DFT results

Compound  Symmetry  System  Functional  Remark  Result
amorphous ternary oxide containing gallium and zinc in a mole ratio of 1 to 5  -  interstitial H (charge 0; as H on metal; nearest metals Zn at 1.7 Å, Zn at 1.7 Å, Ga at 2.9 Å, Zn at 3.0 Å and Zn at 3.1 Å)  r²SCAN  not checked against measurements; a learned potential made the glass; the structure isn't a minimum in HSE06; this form is never the stable one in HSE06  standard deviation of the whole ESR pattern from In, Ga and H hyperfine splittings 6.6 mT; standard deviation of the whole ESR pattern from In, Ga and H hyperfine splittings (without the nucleus that adds most) 0.8 mT; participation ratio of the spin (as a share of a cell of about 150 atoms) 0.089
amorphous ternary oxide containing gallium and zinc in a mole ratio of 5 to 1  -  O atom (neighbours Ga at 1.84 Å (which has 3 O), Zn at 1.87 Å (4 O), Ga at 1.94 Å (5 O); 2.63 Å from the defect) at an O vacancy (charge +1; the missing O was bonded to 2 Ga and 1 Zn; nearest metals Ga at 1.6 Å, Zn at 2.0 Å, Ga at 2.5 Å, Ga at 2.8 Å and Ga at 3.2 Å)  r²SCAN  not checked against measurements; a learned potential made the glass; this form is never the stable one in HSE06  isotropic ¹⁷O hyperfine coupling -76.7 MHz; principal ¹⁷O hyperfine value (smallest in size) -66.8 MHz; principal ¹⁷O hyperfine value (middle in size) -67.6 MHz; principal ¹⁷O hyperfine value (largest in size) -95.6 MHz
calcium monosilicide  Cmcm, #63  Ca-site vacancy  r²SCAN + dilute-defect thermodynamics with r²SCAN vibrations  this method missed its lab check on diffusion in compounds; uses lower magnetic states in which it wasn't relaxed  log10 of the equilibrium concentration per lattice site at 400 °C (stoichiometric crystal) -10.0; log10 of the equilibrium concentration per lattice site at 400 °C (0.2 at.% excess Ca) -17.6; log10 of the equilibrium concentration per lattice site at 400 °C (0.2 at.% excess Si) -3.6
gas-phase dissociative ionization e⁻ + GeH2Et2 → GeH2Et + C2H5⁺ + 2 e⁻  -  -  CCSD(T)//ωB97X-D3(BJ)  not checked against measurements  thermochemical threshold energy at 0 K 11.33 eV
GaN(10-10) surface without adsorbates  -  reaction Ge (adatom) + Ga (top layer) → Ge (top layer) + Ga (adatom) (an adatom's exchange into the top layer), 1.32 nm² cell  HSE06-D3(BJ)//r²SCAN+rVV10  not checked against measurements  activation barrier 1.39 eV; reverse barrier 1.90 eV
wet-etch step in which aqueous H2F3⁻ breaks the Ge-Si bond of the SiGe cluster model Ge(SiH3)(OH)2-SiH3  -  3 further explicit waters, etchant at 1 mol/L, direct path with no adduct  ωB97M-V/SMD//B3LYP-D4  this method missed its lab check  Gibbs energy of the reactant complex relative to the separated reactants (25 °C) 16.8 kJ/mol; Gibbs energy of the first transition state relative to the separated reactants (Ge-F forms, Ge-Si breaks and H transfer, 25 °C) 136.7 kJ/mol; Gibbs energy of the intermediate relative to the separated reactants (with the bond broken and a new group on the center, 25 °C) 133.5 kJ/mol; Gibbs energy of the second transition state relative to the separated reactants (2 H transfers, 25 °C) 135.1 kJ/mol; Gibbs energy of the product complex relative to the separated reactants (25 °C) -26.6 kJ/mol
a free-standing (110) film of 6 cation layers cut from tetragonal (P42/nmc) ZrO2  -  indexed on a 3.6 × 3.6 × 5.2 Å cell, at +1.5% biaxial strain, bare, held to its symmetry  PBEsol on r²SCAN+rVV10 geometries  not checked against measurements; keeps its phase only while its symmetry is held  surface energy (mean of both faces, relative to the equally strained crystal) 1.91 J/m2; energy relative to the bulk monoclinic (P21/c) phase without strain 647.3 meV per cation; magnitude of the difference between its faces' vacuum levels 0.00 eV
gaseous La(CF3)2  -  name: bis(trifluoromethyl)lanthanum  ωB97M-V//ωB97X-D3(BJ)  the neutral has a lower form  change in the cation's energy on relaxing from the neutral's geometry (the cation is rearranged) -1.77 eV; change in the anion's energy on relaxing from the neutral's geometry (the anion is rearranged) -2.01 eV
the gas-phase dissociative ionization e⁻ + CHF=CF → C2F2⁺ + H + 2 e⁻  -  parent molecule: 1,2-difluorovinyl radical  ωB97M-V//ωB97X-D3(BJ)  not checked against measurements  thermochemical threshold energy at 0 K 13.54 eV
Co substituting for Si at the coincidence interface of Si-terminated CoSi2(111) with bcc Ta(110)  -  one antisite atom per 1.22 nm², matched at 5:8 surface cells, rotated by 24.7°, Ta strained by 0.5% and -1.5%  PBEsol  not checked against measurements; an idealized interface, with no sites tried inside the Ta; the antisite atom relaxes over 1 Å off that site  segregation energy from a substitutional site in bulk CoSi2 (negative if bound) (most stable site) -1.32 eV
reaction RuCp(CO)2* → Ru(CO)2* + (Cp)* on Ru(0001)  -  -  RPBE//rev-vdW-DF2  this method puts whole depositions too far uphill  reaction energy (each species adsorbed separately) 0.38 eV
CaMgPd  Pnma, #62  r2SCAN structure, axes b < a < c  LAK  -  ballistic conductance per area (across the (111) plane) 0.497 ×10¹⁵ S/m²
single Rh atom on freestanding pristine monolayer 1T-SnS2  -  -  r²SCAN+rVV10  not checked against measurements  barrier to pass through the sheet from where it lands 2.00 eV
polar orthorhombic (Pca21) ZrO2 with Nd on 6.25% of the cation sites and compensating vacancies on 1.56% of the O sites  -  stress-free, one quasi-random Zr30Nd2O63 cell, uniform polarization reversal with the polar and spacer layers swapping roles  r²SCAN  not checked against measurements  switching barrier 33.2 meV per formula unit; energy of the reversed state relative to the start, with the dopants left in place 20.8 meV per formula unit; spontaneous polarization (half the charge switched along c) 43.8 μC/cm²
the Σ57 (227)[1-10] symmetric tilt grain boundary in CsCl-type IrAl  -  -  PBEsol + Landauer transport  the same calculation in r2SCAN missed its lab check on pure metals' clean boundaries; may not be converged  specific resistance 6.82 fΩ m²; mean electron reflection probability 69.3 %; Landauer conductance per area 0.1015 ×10¹⁵ S/m²
reactant complex (RC) of the oxidative addition Co(CO)2(NO)(g) + CH3CH2I(g) → Co(C2H5)I(CO)2(NO)(g)  -  singlet  ωB97M-V//ωB97X-D3(BJ)  not checked against measurements; spin-contaminated  enthalpy at 298 K relative to the separated reactants -65.4 kJ/mol
initially unpassivated copper (100) surface with nitrogen adsorbed to an areal density of 3.9 atoms/nm²  -  removal of one surface atom as Cu(g), 1.01 nm² cell  rev-vdW-DF2//r²SCAN+rVV10  not checked against measurements; an upper bound  removal energy (at the easiest site found, with any ligands taken from the surface) 4.19 eV
amorphous InGaZnO4 (cooled at 270 K/ps)  -  Ga atom (neighbours O at 1.88, 1.95, 1.99 and 1.99 Å; H at 1.68 Å; nearest metal Ga at 2.80 Å; 1.68 Å from the defect) at an O vacancy holding one H (charge -1; as H on metal; the missing O was bonded to 1 In, 1 Ga and 2 Zn; nearest metals Ga at 1.9 Å, In at 2.2 Å, Zn at 2.2 Å, Zn at 2.7 Å and Zn at 3.6 Å)  r²SCAN ΔSCF  not checked against measurements; a learned potential made the glass; it may ionize in a larger cell; metals trap two of the electrons, and in HSE06 such forms are almost never as stable as charge +1; without the cell's charged background, about 0.2 eV higher per unit of positive charge  core-level Ga 2p binding-energy shift (relative to its element's mean in the defect-free film) -0.13 eV
gas-phase dissociative ionization e⁻ + FeCpMe(CO) → FeCpMe + CO⁺ + 2 e⁻  -  -  r²SCAN-D4//ωB97X-D3(BJ)  not checked against measurements; a structure keeps a stray imaginary mode  thermochemical threshold energy at 0 K 15.27 eV
wurtzite AlN with Mg on 8.33% of the cation sites and Hf on 8.33% of the cation sites  -  (0001) film at 0% biaxial strain, one quasi-random Al40Mg4Hf4N48 cell  r²SCAN  not checked against measurements  lattice constant a 3.175 Å; lattice constant c 5.007 Å
GeH4 on fully dehydroxylated α-quartz SiO2(0001), closed by siloxane bridges  -  coverage 0.70 per nm², intact  rev-vdW-DF2//r²SCAN+rVV10  not checked against measurements  adsorption energy (negative if bound) -0.17 eV
gaseous InCl2(dmp)  -  name: dichloro(3-dimethylaminopropyl)indium  r²SCAN-D4//ωB97X-D3(BJ)  not checked against measurements  vertical ionization energy 8.77 eV; adiabatic ionization energy 8.11 eV; adiabatic electron affinity 0.79 eV; anion vertical detachment energy 2.23 eV
SnO2:W (P42/mnm, 3.12% of Sn sites, [W] = 8.6×10²⁰ cm⁻³)  -  periodic array of neutral dopants, at the undoped r2SCAN lattice, no spin-orbit coupling  r²SCAN  not checked against measurements  mean energy of the majority-spin W d level in the conduction band (above the valence band edge) 3.26 eV; bottom of the majority-spin W d level in the conduction band (above the valence band edge) 3.08 eV; top of the majority-spin W d level in the conduction band (above the valence band edge) 3.38 eV; filling of the majority-spin W d level in the conduction band 0.0 %; share on W of the majority-spin W d level in the conduction band 69 %
Ti(C2H4)I3* decomposition to TiI3* + C2H4* on an Al-terminated γ-TiAl(110) slab  -  -  rev-vdW-DF2  this method missed its lab check  activation barrier from the adsorbed reactant 0.46 eV
Hf0.5Zr0.5O2 in the tetragonal P42/nmc structure with Y replacing 6.25% of the cations, charge-balanced by vacancies on 1.56% of the O sites  -  stress-free, one quasi-random Hf15Zr15Y2O63 cell  HSE06  not checked against measurements  mean optical permittivity 4.54
gaseous CH2NMe2  -  name: dimethylaminomethyl radical  r²SCAN-D4//ωB97X-D3(BJ)  -  adiabatic ionization energy 5.67 eV
near-interface Si dangling bond with one Ge and two Si back-bonds at SiO2-covered Si0.5Ge0.5(001) strained to Si  -  0.8 Å into the Si0.5Ge0.5 from interface 2  HSE06  one site in one model  net spin moment (charge state 0) 1 μB; length of the Si atom's shortest bond, to Si (charge state 0) 2.35 Å; intrinsic atomic orbital (IAO) charge of the Si atom (charge state 0) 0.01 e; largest Hirshfeld spin of one atom, on Si (charge state 0) 0.57 μB
aqueous reaction Si(NHSiH3)3-NH2 + HF + H3O⁺ (Si–N cleavage, silicon nitride cluster model)  -  3 further explicit waters, etchant at 1 mol/L, its parts already together, associative path  r²SCAN-D4/SMD//B3LYP-D4  this method missed its lab check  Gibbs energy of the reactant complex relative to the separated reactants (25 °C) -28.4 kJ/mol; Gibbs energy of the first transition state relative to the separated reactants (Si-F forms and 2 H transfers, 25 °C) -5.3 kJ/mol; Gibbs energy of the first intermediate relative to the separated reactants (adduct, 25 °C) -57.4 kJ/mol; Gibbs energy of the second transition state relative to the separated reactants (H transfer, 25 °C) -56.9 kJ/mol; Gibbs energy of the second intermediate relative to the separated reactants (adduct, 25 °C) -71.9 kJ/mol; Gibbs energy of the third transition state relative to the separated reactants (Si-N breaks, 25 °C) -27.9 kJ/mol
amorphous silicon oxycarbide with 9% C and no H (modelled as Si42C10O64)  -  one triplet O2 molecule, at one cell's lowest site, centred 3.04 Å from the nearest atom of the undisturbed glass, closest contact O to O 3.04 Å, at rest  r²SCAN+rVV10  the glass is a bond-switching model; the search can miss sites where the gas takes an electron or reacts  Bader charge of the molecule -0.01 e; share of the free molecule's spin that stays on it 0.99; bond length in the molecule 1.224 Å; largest displacement of an atom of the glass 0.03 Å; strain energy of the glass 0.00 eV
diffusion of the Si self-interstitial along the coincidence interface of Si-terminated CoSi2(111) with N-terminated wurtzite AlN(000-1)  -  matched at 9:13 surface cells, rotated by 13.9°, AlN strained by 0.7% and 0.7%  r²SCAN  this method missed its lab check; an idealized interface  migration barrier (along [-101]) 1.47 eV; migration barrier (along [1-21]) 1.47 eV
cyclo[C(CH)CHCHCHCH] adsorbed on Rh(211)  -  -  r²SCAN+rVV10//rev-vdW-DF2  the same calculation in rev-vdW-DF2 missed its lab check; the slab's lower magnetic state isn't used  formation energy (against CH4(g) and H2(g)) 5.56 eV
gas-phase dissociative ionization e⁻ + RhCp(py) → RhCp + pyridine⁺ + 2 e⁻  -  py: pyridine  ωB97M-V//ωB97X-D3(BJ)  not checked against measurements  thermochemical threshold energy at 0 K 11.00 eV